DFT results

beta-Si3N4 (space group P63/m), (0001) surface, 7.3 Å film by PBEsol -> surface energy σ 2.91 J m-2; vs experiment: Si3N4 (phase not stated): mean surface energy = 1.8 J/m² (clean powder surface)
NbSSe, Bi_Nb in a sheet, doped with 14.3% bismuth by PBEsol (remark: doubtful) -> vacuum work function 5.82 eV